DFT results

compound, symmetry, case, functional, remark, result
C₇H₈N₄Te, "P2₁, no. 4", -3% isotropic strain within the (010) plane, MACE-MPA-0+D3(BJ) (machine-learned potential), -, atomic volume 11.1 Å^3/atom
Co3 Re1, "P6₃/mmc, no. 194", constrained to the ReIr₃ lattice, optB88-vdW, -, DOS spin polarization near EF -0.95 %; maximum atom-resolved spin moment 0.759 Bohr magnetons
Ga3Al3P4Sb2, P3m1, -, HSE06 hybrid DFT, -, theoretical band-gap energy 0.65 eV
P1 Sc2 Se1, "Pmmn, no. 59", "(001) biaxial strain, ε∥ = +1.5%, ε⊥ = 0", HSE06 hybrid DFT, -, theoretical band-gap energy 0.00 eV
Hf1 S3 Se3 Zr2, "Cm, no. 8", +0.8% isotropic strain within the (001) plane, r²SCAN+D3(BJ), doubtful, conduction-band effective mass 0.67 mₑ
TiCoCu, I4mm, -, MACE-MPA-0 (machine-learned potential), without LO-TO splitting, highest-frequency Γ mode without LO–TO splitting 270 1/cm
Ag1 Rh5, "Cmmm, no. 65", -, DFT (PBEsol), -, "mean density of states in a window of roughly ±0.2 eV centred on EF 1.712 states/eV per atom; VRH shear modulus G 116.0 GPa; aggregate Young's modulus Y (VRH) 301.5 GPa; Poisson's ratio from the Hill-averaged bulk and shear moduli 0.300; polycrystalline P-wave velocity 5.745 km s⁻¹; speed of sound (shear waves, polycrystal) 3.071 km s⁻¹"
Al3 Mn1 Ru2, "P4/mmm, no. 123", -, WC, -, atomic volume 13.2 Å^3/atom
Ag5 Cr1, "C2/m, no. 12", -, optB88-vdW, -, net spin moment 0.00 μB per atom
Cd4ZnHgSe5Te, Cm, -1.5% uniaxial strain along [001], Stillinger-Weber (force field), -, atomic volume 27.6 Å^3/atom
Bi1 Ge1 Na1 Te3, "P3m1, no. 156", "ε = +2% along [0001], all other strain components zero", rMGGAC, -, conduction-band effective mass 0.27 mₑ
Cl5 H1 Si2, "P2₁/c, no. 14", at a pressure of 1 GPa, r²SCAN+D3(BJ), without LO-TO splitting, highest-frequency Γ mode without LO–TO splitting 2298 1/cm
Ag1 Al2 Ba1, "R-3m, no. 166", -, HSE06 hybrid DFT, -, "stiffness matrix element C13 14.39 GPa; stiffness matrix element C33 70.96 GPa; stiffness matrix element C44 16.90 GPa; Poisson's ratio from the Hill-averaged bulk and shear moduli 0.254; polycrystalline P-wave velocity 4.077 km s⁻¹; speed of sound (shear waves, polycrystal) 2.340 km s⁻¹"
Cr2 N4 Ti1 V1, "Pmmm, no. 47", at a pressure of 6 GPa, PET-OMat-S (machine-learned potential), -, atomic volume 8.8 Å^3/atom
Ag2 As4 Ca3 Sn2, "P-3m1, no. 164", -, rev-vdW-DF2, -, atomic volume 25.3 Å^3/atom
In4Ga2AlAs7, C2, +0.8% biaxial strain in the (001) plane, HSE06 hybrid DFT, -, "theoretical direct gap Eg,dir 0.814 eV; strain energy 1.185 meV/atom; average in-plane stress (tensile positive) 0.942 GPa"
K2 S5, "C2/m, no. 12", -, HLE17, doubtful, mh* (harmonic average over directions) 0.803 mₑ
Co2 Pd1 Sn4, "C2/m, no. 12", +1.6% isotropic strain within the (100) plane, r2SCAN meta-GGA, -, atomic volume 18.9 Å^3/atom
triclinic Mg₂V₂O₇, -, -3% isotropic strain within the (001) plane, DFT (PBEsol), doubtful, conduction-band effective mass 4.43 mₑ
Cu2 Mg1 Se4 Si1, "Pmn2₁, no. 31", [010] axis strained uniaxially by -1%, DFT (PBEsol), -, theoretical band-gap energy 0.89 eV
Mn1 Na2 O6 Te1, "R3, no. 146", spins antiparallel between neighbouring (0001) planes, DFT (PBEsol), -, theoretical band-gap energy 1.15 eV
Cl1 F1 Na1, "I4/mmm, no. 139", -1.6% isotropic strain within the (110) plane, HSE06 hybrid DFT, -, unit-cell parameter a 3.366 Å; lattice parameter c 18.53 Å; theoretical density 2.451 g/cm^3; maximum first-shell bond length around sodium 2.416 Å; strain component in the direction normal to (110) 1.326 %
As1 C4 Hf5, "Immm, no. 71", -, DFT (PBEsol), -, bulk modulus B 211 GPa
CoIr3Ge2, P3m1, -, DFT (PBEsol), -, theoretical band-gap energy 0.00 eV
LuSbO3, R3m, -, HSE06 hybrid DFT, -, elastic Debye temperature θD 268.9 K
Be2Cd3S4Te, R3m, -, DFT (PBEsol), -, mh* (harmonic average over directions) 0.370 mₑ
Ba2 F1 O3 Tl1, "P4/nmm, no. 129", -, DFT (PBEsol), -, atomic volume 18.1 Å^3/atom
Co1 Mo3 Ru4, "Cmm2, no. 35", -, r2SCAN meta-GGA, -, elastic Debye temperature θD 452.9 K
BaMgO2, P4/nmm, -, SevenNet-l3i5 (machine-learned potential), -, stiffness matrix element C11 95.65 GPa; stiffness matrix element C12 157.2 GPa; stiffness matrix element C13 42.95 GPa; stiffness matrix element C33 157.7 GPa; stiffness matrix element C44 37.59 GPa
Cu1 Mn1 Zn6, "P4/mmm, no. 123", +2% isotropic strain within the (001) plane, PET-OMat-S (machine-learned potential), -, strain energy 2.939 meV/atom; average in-plane stress (tensile positive) 1.459 GPa
Cd5S2Se2Te, P1, Cm order with 58% unlike pairs, DFT (PBEsol), -, theoretical density 6.816 g/cm^3; ⟨dNN⟩ 2.698 Å
Co3 Hf8 Ni1, "P4/mmm, no. 123", -, DFT (PBEsol), -, net spin moment 0.10 μB per atom